Q: What does transition-state theory on rev-vdW-DF2//r²SCAN+rVV10 give for the reaction O-Hf(C5H5)(NMe2)2* + O3 → O-Hf(NMe2)2(C5H5O3)* (oxidant's insertion; following O-H* + HfCp(NMe2)3 → O-Hf(C5H5)(NMe2)2* + HNMe2; the grafted Hf is bonded to one O of the surface) on α-cristobalite SiO2(101) terminated by 4.9 non-geminal single silanol groups per nm² (1.63 nm² cell) (remark: not checked against measurements; a lower path may exist; a spin crossing wasn't calculated; an electron probably moves on adsorption; its electronic state is in doubt; one determinant describes ozone poorly; the surface has already gained unpaired spins)?
A: The log10 of the rate constant in s⁻¹ from the adsorbed state at 100 °C is 6.4, the log10 of the rate constant in s⁻¹ from the adsorbed state at 200 °C is 7.5, the log10 of the rate constant in s⁻¹ from the adsorbed state at 300 °C is 8.2 and the log10 of the rate constant in s⁻¹ from the adsorbed state at 400 °C is 8.7.

Q: What does transition-state theory on r²SCAN+rVV10 give for the etch step (*Si)2(*SiH)SnF + HF(g) + H2O(g) → (*Si)(*SiH)SnF2 + *SiH + H2O(g) (HF breaking the Sn-Si back bond, with H2O as the proton's relay; Sn in place of the reacting Si atom) on Si(100)-(2×1):H with one H on each dimer atom (1.18 nm² cell) (remark: this method missed its lab check on barriers)?
A: The log10 of the rate constant (s⁻¹) from the adsorbed state at 25 °C is -11.3, the log10 of the rate constant (s⁻¹) from the adsorbed state at 250 °C is -1.4 and the log10 of the rate constant (s⁻¹) from the adsorbed state at 600 °C is 3.9.

Q: What does transition-state theory on HSE06-D3(BJ)//r²SCAN+rVV10 with a CCSD(T) cluster correction give for the reaction SiHCl* → Si* + HCl(g) (elimination from an adsorbed fragment; the group's Cl leaves with one of its own H atoms) bridging the two atoms of one dimer (Ge and Ge) on otherwise H-covered Si(001)-2×1, with its top layer of Ge (2.36 nm² cell) (remark: not checked against measurements)?
A: The log₁₀ of the first-order rate constant for barrier crossing at 400 °C, in s⁻¹ is -6.6, the log₁₀ of the first-order rate constant for barrier crossing at 600 °C, in s⁻¹ is -1.9, the log₁₀ of the first-order rate constant for barrier crossing at 800 °C, in s⁻¹ is 1.1 and the log₁₀ of the first-order rate constant for barrier crossing at 1000 °C, in s⁻¹ is 3.1.